## Sn6S5Se (P-3m1), at the lattice parameters of Pb6S5Se
r2SCAN results
calculated band gap E_g: 0.00 eV

## Li2RhIn (F-43m)
HSE06 results
calculated band gap E_g: 0.00 eV

## aluminum arsenide (AlAs) (P42/mnm)
PBEsol results
calculated band gap E_g: 1.30 eV
experiment: AlAs (cubic, F-43m): band gap 2.16 eV (indirect)

## ordered Ge0.2Si0.8C (I-4m2), at the lattice parameters of SnSi4C5
HSE06 results
calculated band gap E_g: 2.24 eV

## Hf2TiSe4Te2 (C2/m)
rVV10 results
calculated band gap E_g: 0.00 eV

## InHOSe (P21/m)
PBEsol results
calculated band gap E_g: 0.73 eV

## Sn3S5Te (P31m)
PBE0 results
calculated band gap E_g: 2.31 eV

## TaTi3Si2Ge2 (Pm)
r2SCAN results
calculated band gap E_g: 0.00 eV

## BaLaNi2Ru2Ge4 (C222)
PBEsol results
calculated band gap E_g: 0.00 eV

## RbLaSnBr6 (P312), (11-20) plane strained biaxially by +2%, remaining dimensions unchanged
HSE06 results
calculated band gap E_g: 4.34 eV

## CaClI (C2/m), at 1.5 GPa
r2SCAN+D3(BJ) results
calculated band gap E_g: 4.46 eV

## CsKSeS (P3m1)
HSE06 results
calculated band gap E_g: 2.19 eV

## Pt8B3C (P422), at the lattice parameters of Fe8B3C
PBEsol results
calculated band gap E_g: 0.00 eV

## Li2Ge4Sb5As (Cm)
r2SCAN results
calculated band gap E_g: 0.00 eV

## Ag2Al2Se3S (C2)
DD-r2SCANH results
calculated band gap E_g: 2.85 eV

## ordered Mg0.2Cd0.8O (I4/m), +1% (100) biaxial strain
r2SCAN+rVV10 results
calculated band gap E_g: 0.47 eV

## LiYS2 (I41/amd)
HSE06 results
calculated band gap E_g: 2.94 eV

## MnCoGa (I4mm)
HSE06 results
calculated band gap E_g: 0.00 eV

## AgCuCdSiTe4 (I-4), (110) plane strained biaxially by +2%, remaining dimensions unchanged
CAM-B3LYP+SOC results
calculated band gap E_g: 3.11 eV

## Cd2OS (P3m1), at 1 GPa
r2SCANh results
calculated band gap E_g: 0.49 eV

## CaMg3Se4 (Cm), uniaxial strain ∥ [010]: -3.6%
HSE06 results
calculated band gap E_g: 3.44 eV

## tungstic oxide (WO3) (Pbcm), under uniaxial strain of +1.5% in the [100] direction, other dimensions fixed
WC results
calculated band gap E_g: 0.87 eV
experiment: unstrained WO3 (phase not stated): band gap 2.8 eV (orthorhombic)

## InGaAl2N4 (C2/m), at 2.5 GPa
HSE06 results
calculated band gap E_g: 3.44 eV

## CdSiPAs (I212121)
B3PW91 results
calculated band gap E_g: 2.27 eV